Calculated properties

Crystal, Symmetry, System, Functional, Remark, Result
silicon, -, "interstitial B atom (B_i), charge 0, spin 1/2, about Cs symmetry, nucleus: Si with 4 Si at 2.34 to 2.35 Å, 3.48 Å from the atom with the most spin, mean of 2 alike", PBEsol on HSE06 geometries, this charge is never the stable one, atomic spin population (Voronoi partitioning) 0.030 electrons
3C-SiC, F-43m, "interstitial N, 3C polytype, charge +2, spin 1/2, about C2v symmetry, nucleus: Si with 4 C at 1.84 to 1.89 Å, 2.65 Å from the atom with the most spin, mean of 2 alike", hybrid DFT (HSE06), -, atomic spin population (Voronoi partitioning) 0.058 electrons; integrated s spin density inside the atomic PAW sphere 0.006 electrons; p-orbital spin population in the atom's PAW sphere 0.039 electrons; N_d↑ − N_d↓ in the atom's PAW sphere 0.010 electrons